Computed values

Crystal	Space group	Functional	Result
TlInGa2Br8	I-4m2, No. 119	r2SCAN+rVV10	nearest neighbours (Ga–Br) 2.34 Å; nearest neighbours (In–Br) 3.29 Å; nearest neighbours (Tl–Br) 3.30 Å
tantalum diselenide	R-3m, No. 166	r2SCAN+rVV10	interband ε2 (3 eV) 3.0; interband ε2 (5 eV) 9.9
K2Cu2IrO6	R-3m, No. 166	r2SCAN+U	interband ε2 (3 eV) 1.1; interband ε2 (5 eV) 2.5
Cs2(OH)I	P21/m, No. 11	r2SCAN+rVV10	energy above hull 22 meV/atom; cohesive energy 3.22 eV/atom; density 4.08 g/cm³; formation energy with spin-orbit coupling -1.574 eV/atom
LaMgGa2	Pnma	r2SCAN meta-GGA	energy of formation -0.60 eV/atom
Cs2TlCrBr6	Fm-3m	r2SCAN+U+rVV10 shifted to the HSE06 gap	refractive index at long wavelengths 2.08; electronic permittivity 4.33; refractive index at 589 nm 2.34; onset of direct absorption at 1 per μm 2.55 eV; calculated onset above band gap 0.00 eV; onset of direct absorption at 10 per μm 2.64 eV
Ti3NiGa2	P4/mmm	r2SCAN meta-GGA	net moment 0.00 μB/atom
Fe2Rh3Pd3	Pmmm	r2SCAN meta-GGA	volume 13.9 Å³/atom
Ba2CaCuV2F14	C2/c	r2SCAN+U	bulk over shear modulus 1.95; longitudinal sound speed 4.61 km/s; transverse sound speed 2.55 km/s; mean sound speed 2.84 km/s; Debye temperature 353 K; minimum lattice thermal conductivity 0.94 W/(m K)
Ra2ZrSnO6	Fm-3m, No. 225	r2SCAN shifted to the HSE06 gap	onset of direct absorption at 10 per μm 6.32 eV; direct absorption at 589 nm 0.00 per μm; efficiency of an ideal solar cell 0.5 μm thick by direct absorption 0.0 %
Mg7NiSi4O16	P-1	r2SCAN+U	calculated band gap 4.30 eV
Rb3Tl3ZnF8	R-3m, No. 166	r2SCAN meta-GGA	calculated least direct gap with spin-orbit coupling 3.89 eV